Q: What does r2SCAN+rVV10 give for PbZrO3 (space group P4mm) (-1% biaxial strain in the (001) plane)?
A: The calculated minimum direct band gap is 3.091 eV.

Q: What does DFT-r2SCAN give for Cd5ZnS5Se (space group P2) (+1.5% uniaxial strain along [001])?
A: The calculated minimum direct band gap is 1.501 eV.

Q: What does PW91 give for ordered AlAs0.5Sb0.5 (space group R3m) (+1.5% shear strain between [1-100] and [0001])?
A: The calculated minimum direct band gap is 0.515 eV.

Q: What does DFT-HSE06 give for TiGeO4 (space group Cmmm)?
A: The calculated minimum direct band gap is 2.891 eV.